Zr₀.₇₃Sr₀.₂₇O₁.₁₁₃N₀.₄₁₂ glass
functional: r²SCAN with HSE06's shift
remark: a learned potential made the glass
calculated Tauc gap: 3.40 eV
refractive index at 633 nm: 2.267

amorphous Bi25Hf6Si5Te64 oxide
functional: r²SCAN with HSE06's shift
remark: a learned potential made the glass
calculated Tauc gap: 3.55 eV
refractive index at 633 nm: 2.183

66.3HfO₂–28.4ZrO₂–5.3Y₂O₃ glass (mol%)
functional: r²SCAN with HSE06's shift
remark: a learned potential made the glass
calculated Tauc gap: 5.32 eV
refractive index at 633 nm: 2.104

66.7TiO₂–26.7Nb₂O₅–6.7Ta₂O₅ glass (mol%)
functional: r²SCAN with HSE06's shift
remark: a learned potential made the glass
calculated Tauc gap: 4.04 eV
refractive index at 633 nm: 2.313

62.4ZrO₂–15.6Ta₂O₅–22HfO₂ glass (mol%)
functional: r²SCAN with HSE06's shift
remark: a learned potential made the glass
calculated Tauc gap: 4.85 eV
refractive index at 633 nm: 2.176

amorphous Hf76Al24 oxide
functional: r²SCAN with HSE06's shift
remark: a learned potential made the glass
calculated Tauc gap: 5.47 eV
refractive index at 633 nm: 2.007

36.8Al₂O₃–52.9HfO₂–10.3Ta₂O₅ glass (mol%)
functional: r²SCAN with HSE06's shift
remark: a learned potential made the glass
calculated Tauc gap: 5.36 eV
refractive index at 633 nm: 1.920

44.1BaO–42.9GeO₂–13La₂O₃ glass (mol%)
functional: r²SCAN with HSE06's shift
remark: a learned potential made the glass
calculated Tauc gap: 5.15 eV
refractive index at 633 nm: 1.856

amorphous Nb72Ta21Ti7 oxide
functional: r²SCAN with HSE06's shift
remark: a learned potential made the glass
calculated Tauc gap: 4.13 eV
refractive index at 633 nm: 2.191

36.6Al₂O₃–47.3ZrO₂–16La₂O₃ glass (mol%)
functional: r²SCAN with HSE06's shift
remark: a learned potential made the glass
calculated Tauc gap: 5.46 eV
refractive index at 633 nm: 1.941

Al₀.₆₉Si₀.₃₁O₀.₉₇N₀.₄₅₇ glass
functional: r²SCAN with HSE06's shift
remark: a learned potential made the glass
calculated Tauc gap: 4.86 eV
refractive index at 633 nm: 1.794

35TiO₂–6ZrO₂–59TeO₂ glass (mol%)
functional: r²SCAN with HSE06's shift
remark: a learned potential made the glass
calculated Tauc gap: 3.54 eV
refractive index at 633 nm: 2.227

amorphous As50In10Ge8Se32
functional: r²SCAN with HSE06's shift
remark: a learned potential made the glass; this method failed a lab check: Tauc gap, between like materials
calculated Tauc gap: 0.985 eV

35.1La₂O₃–41.9TiO₂–23HfO₂ glass (mol%)
functional: r²SCAN with HSE06's shift
remark: a learned potential made the glass
calculated Tauc gap: 4.72 eV
refractive index at 633 nm: 2.110

amorphous Ge21As13Te45S21
functional: r²SCAN with HSE06's shift
remark: a learned potential made the glass; this method failed a lab check: Tauc gap, between like materials
calculated Tauc gap: 0.828 eV

66.7ZrO₂–20.7Y₂O₃–12.7Al₂O₃ glass (mol%)
functional: r²SCAN with HSE06's shift
remark: a learned potential made the glass
calculated Tauc gap: 5.34 eV
refractive index at 633 nm: 2.031

43.9Al₂O₃–48.9HfO₂–7.2SiO₂ glass (mol%)
functional: r²SCAN with HSE06's shift
remark: a learned potential made the glass
calculated Tauc gap: 6.05 eV
refractive index at 633 nm: 1.831

42La₂O₃–30Al₂O₃–28Sc₂O₃ glass (mol%)
functional: r²SCAN with HSE06's shift
remark: a learned potential made the glass
calculated Tauc gap: 5.57 eV
refractive index at 633 nm: 1.976

Si₅₀S₃₀Se₂₀ glass
functional: r²SCAN with HSE06's shift
remark: a learned potential made the glass; this method failed a lab check: Tauc gap, between like materials
calculated Tauc gap: 2.07 eV

42.9Ta₂O₅–31.4HfO₂–25.7TiO₂ glass (mol%)
functional: r²SCAN with HSE06's shift
remark: a learned potential made the glass
calculated Tauc gap: 4.47 eV
refractive index at 633 nm: 2.129

amorphous Si72Al19B9 oxide
functional: r²SCAN with HSE06's shift
remark: a learned potential made the glass
calculated Tauc gap: 7.10 eV
refractive index at 633 nm: 1.485

Si₂₅Se₇₅ glass
functional: r²SCAN with HSE06's shift
remark: a learned potential made the glass; this method failed a lab check: Tauc gap, between like materials
calculated Tauc gap: 2.04 eV

66.7La₂O₃–21.7ZrO₂–11.7HfO₂ glass (mol%)
functional: r²SCAN with HSE06's shift
remark: a learned potential made the glass
calculated Tauc gap: 5.04 eV
refractive index at 633 nm: 2.092

66.7TiO₂–22Nb₂O₅–11.3Ta₂O₅ glass (mol%)
functional: r²SCAN with HSE06's shift
remark: a learned potential made the glass
calculated Tauc gap: 3.99 eV
refractive index at 633 nm: 2.313

30Al₂O₃–23.8Ta₂O₅–46.2TiO₂ glass (mol%)
functional: r²SCAN with HSE06's shift
remark: a learned potential made the glass
calculated Tauc gap: 4.33 eV
refractive index at 633 nm: 2.049

amorphous Nb65Ta35 oxide
functional: r²SCAN with HSE06's shift
remark: a learned potential made the glass
calculated Tauc gap: 4.20 eV

amorphous Si10Ge6Te49Se35
functional: r²SCAN with HSE06's shift
remark: a learned potential made the glass; this method failed a lab check: Tauc gap, between like materials
calculated Tauc gap: 0.832 eV

Sb₃₀Ge₂₉Te₂₂S₁₉ glass
functional: r²SCAN with HSE06's shift
remark: a learned potential made the glass; this method failed a lab check: Tauc gap, between like materials
calculated Tauc gap: 0.585 eV

As₄₂Sb₇S₃₈Se₁₃ glass
functional: r²SCAN with HSE06's shift
remark: a learned potential made the glass; this method failed a lab check: Tauc gap, between like materials
calculated Tauc gap: 1.51 eV

87.6ZrO₂–12.4Nb₂O₅ glass (mol%)
functional: r²SCAN with HSE06's shift
remark: a learned potential made the glass
calculated Tauc gap: 4.51 eV
refractive index at 633 nm: 2.204

47.1Al₂O₃–30.9SiO₂–22.1TiO₂ glass (mol%)
functional: r²SCAN with HSE06's shift
remark: a learned potential made the glass
calculated Tauc gap: 4.59 eV
refractive index at 633 nm: 1.739

41.8Al₂O₃–50.7HfO₂–7.5Nb₂O₅ glass (mol%)
functional: r²SCAN with HSE06's shift
remark: a learned potential made the glass
calculated Tauc gap: 4.45 eV
refractive index at 633 nm: 1.911